Simulation summary

[r²SCAN+rVV10] free-standing (100) slab of monoclinic (P21/c) ZrO2 with 6 cation layers, 3 H2O adsorbed on each surface per 28 Å² cell (remark: not checked against measurements; some molecules are loosely bound and turn easily; sensitive to the arrangement of H; the k-mesh can miss a band edge): energy from the valence band maximum to the vacuum level (average of both surfaces) = 6.55 eV, average electron affinity (EA) of the top and bottom surfaces = 2.25 eV, calculated band-gap energy (counting any surface states) = 4.30 eV